Computed values

We ran ωB97M-V//ωB97X-D3(BJ) on gaseous SnMe2(CF3) (name: dimethyl(trifluoromethyl)tin) (remark: not checked against measurements) and found that its vertical IE is 8.11 eV, its IE_ad is 7.15 eV, its EA (vertical) is 1.64 eV, its adiabatic EA is 2.35 eV and its anion vertical electron detachment energy (VEDE) is 2.80 eV.

We ran ωB97M-V//ωB97X-D3(BJ) on gaseous S(OH) (name: hydroxosulfur) (remark: not checked against measurements) and found that its vertical IE is 9.64 eV, its IE_ad is 9.42 eV, its EA (vertical) is 1.34 eV, its adiabatic EA is 1.58 eV and its anion vertical electron detachment energy (VEDE) is 1.79 eV.

We ran r²SCAN-D4//ωB97X-D3(BJ) on gaseous RhH(CO)3 (name: tricarbonylhydridorhodium) (remark: not checked against measurements) and found that its vertical IE is 8.69 eV, its IE_ad is 8.63 eV, its EA (vertical) is 1.14 eV, its adiabatic EA is 1.54 eV and its anion vertical electron detachment energy (VEDE) is 2.32 eV.

When gaseous YCl2 (name: yttrium dichloride) is calculated with B2GP-PLYP-D3(BJ)//ωB97X-D3(BJ) (remark: not checked against measurements), the vertical IE is 6.72 eV, the IE_ad is 6.63 eV, the EA (vertical) is 1.38 eV, the adiabatic EA is 1.52 eV and the anion vertical electron detachment energy (VEDE) is 1.62 eV.

When gaseous ZrCpCl2 (name: dichloro(cyclopentadienyl)zirconium) is calculated with PBE0-D3(BJ)//ωB97X-D3(BJ) (remark: not checked against measurements), the vertical IE is 6.95 eV, the IE_ad is 6.87 eV and the EA (vertical) is 0.67 eV.

When gaseous Rh(OH) (name: hydroxorhodium) is calculated with PBE0-D3(BJ)//ωB97X-D3(BJ) (remark: not checked against measurements), the vertical IE is 8.31 eV.

We ran ωB97M-V//ωB97X-D3(BJ) on gaseous MgBr2 (name: magnesium dibromide) and found that its vertical IE is 10.73 eV.

When gaseous ICN (name: cyanogen iodide) is calculated with B2GP-PLYP-D3(BJ)//ωB97X-D3(BJ), the vertical IE is 10.81 eV and the IE_ad is 10.79 eV.

We ran ωB97M-V//ωB97X-D3(BJ) on gaseous RhH(CO)2 (name: dicarbonylhydridorhodium) (remark: not checked against measurements) and found that its vertical IE is 8.15 eV, its IE_ad is 7.87 eV, its EA (vertical) is 0.83 eV, its adiabatic EA is 1.08 eV and its anion vertical electron detachment energy (VEDE) is 1.74 eV.

We ran PBE0-D3(BJ)//ωB97X-D3(BJ) on gaseous RhF(CO)2 (name: dicarbonylfluororhodium) (remark: not checked against measurements) and found that its vertical IE is 9.63 eV, its IE_ad is 9.44 eV, its EA (vertical) is 1.51 eV, its adiabatic EA is 1.98 eV and its anion vertical electron detachment energy (VEDE) is 2.55 eV.

We ran r²SCAN-D4//ωB97X-D3(BJ) on gaseous TiF3(NMe2) (name: (dimethylamido)trifluorotitanium) (remark: not checked against measurements) and found that its vertical IE is 9.18 eV, its IE_ad is 8.59 eV, its EA (vertical) is 0.20 eV, its adiabatic EA is 0.67 eV and its anion vertical electron detachment energy (VEDE) is 1.25 eV.

We ran r²SCAN-D4//ωB97X-D3(BJ) on gaseous AsHPh (name: hydrido(phenyl)arsenic) (remark: not checked against measurements) and found that its vertical IE is 7.72 eV, its IE_ad is 7.66 eV, its EA (vertical) is 1.36 eV, its adiabatic EA is 1.42 eV and its anion vertical electron detachment energy (VEDE) is 1.41 eV.

We ran PBE0-D3(BJ)//ωB97X-D3(BJ) on gaseous 1-C4H8 (name: 1-butene) and found that its vertical IE is 9.58 eV and its IE_ad is 9.20 eV.

When gaseous V(CF3)Cl3 (name: trichloro(trifluoromethyl)vanadium) is calculated with ωB97M-V//ωB97X-D3(BJ) (remark: not checked against measurements), the vertical IE is 9.87 eV, the IE_ad is 9.56 eV, the EA (vertical) is 3.71 eV, the adiabatic EA is 4.30 eV and the anion vertical electron detachment energy (VEDE) is 4.79 eV.

We ran CCSD(T)//ωB97X-D3(BJ) on gaseous AlMe(NHtBu) (name: (tert-butylamido)(methyl)aluminium) (remark: not checked against measurements) and found that its vertical IE is 7.01 eV, its IE_ad is 5.90 eV, its EA (vertical) is 0.71 eV, its adiabatic EA is 1.06 eV and its anion vertical electron detachment energy (VEDE) is 1.31 eV.

When gaseous AlCl3(OH2) (name: aquatrichloroaluminium) is calculated with CCSD(T)//ωB97X-D3(BJ) (remark: not checked against measurements), the vertical IE is 11.38 eV, the IE_ad is 10.53 eV, the EA (vertical) is 0.33 eV, the adiabatic electron affinity (anion is a weakly bound complex of fragments) is 0.88 eV and the vertical photodetachment energy of the anion (loosely associated fragments) is 6.73 eV.

When gaseous RuH2(CO) (name: carbonyldihydridoruthenium) is calculated with B2GP-PLYP-D3(BJ)//ωB97X-D3(BJ) (remark: not checked against measurements), the vertical IE is 8.71 eV, the EA (vertical) is 0.53 eV, the adiabatic EA is 1.06 eV and the anion vertical electron detachment energy (VEDE) is 2.56 eV.

When gaseous CFCl3 (name: trichlorofluoromethane) is calculated with B2GP-PLYP-D3(BJ)//ωB97X-D3(BJ), the vertical IE is 11.57 eV.

We ran r²SCAN-D4//ωB97X-D3(BJ) on gaseous AlCpCl2 (name: dichloro(cyclopentadienyl)aluminium) (remark: not checked against measurements) and found that its vertical IE is 9.05 eV, its IE_ad is 8.72 eV, its AEA (anion rearranges) is 0.86 eV and its vertical detachment energy of the isomerized anion is 2.66 eV.

When gaseous TiCl3(O2CH) (name: trichloro(formato)titanium) is calculated with B2GP-PLYP-D3(BJ)//ωB97X-D3(BJ) (remark: not checked against measurements), the vertical IE is 11.34 eV, the adiabatic ionization potential with rearrangement of the cation is 10.70 eV, the EA (vertical) is 2.11 eV, the adiabatic EA is 2.65 eV and the anion vertical electron detachment energy (VEDE) is 3.05 eV.

When gaseous Ga(PH3) (name: (phosphine)gallium) is calculated with B2GP-PLYP-D3(BJ)//ωB97X-D3(BJ) (remark: not checked against measurements), the vertical IE is 5.44 eV, the IE_ad is 5.29 eV, the EA (vertical) is 0.12 eV, the adiabatic EA is 0.25 eV and the anion vertical electron detachment energy (VEDE) is 0.31 eV.

When gaseous WCp(NO) (name: (cyclopentadienyl)(nitrosyl)tungsten) is calculated with r²SCAN-D4//ωB97X-D3(BJ) (remark: not checked against measurements; a ground state's spin is unsure), the vertical IE is 6.73 eV, the IE_ad is 6.56 eV, the EA (vertical) is 1.24 eV and the adiabatic EA is 1.33 eV.

We ran ωB97M-V//ωB97X-D3(BJ) on gaseous SiF2(NHtBu) (name: (tert-butylamido)difluorosilicon) (remark: not checked against measurements) and found that its vertical IE is 8.19 eV, its IE_ad is 6.92 eV, its EA (vertical) is 0.96 eV, its adiabatic EA is 1.86 eV and its anion vertical electron detachment energy (VEDE) is 2.64 eV.

We ran B2GP-PLYP-D3(BJ)//ωB97X-D3(BJ) on gaseous HfCl3(OSiH3) (name: trichloro(siloxo)hafnium) (remark: not checked against measurements) and found that its vertical IE is 11.69 eV, its IE_ad is 10.86 eV, its adiabatic EA is 0.77 eV and its anion vertical electron detachment energy (VEDE) is 2.22 eV.